Calculated properties

DFT-PBEsol run on PtTi₂N (space group R3̄m) finished: ρ(300 K) = 23.2 micro-ohm cm
DFT-PBEsol run on SnZnRh (space group F4̄3m) finished: ρ(300 K) = 11.9 micro-ohm cm
DFT (r2SCAN) run on TaAu3 (space group P-6m2) finished: ρ(300 K) = 15.8 micro-ohm cm
DFT (r2SCAN) run on NbTaAsP (space group Imm2) (remark: doubtful) finished: ρ(300 K) = 23.7 micro-ohm cm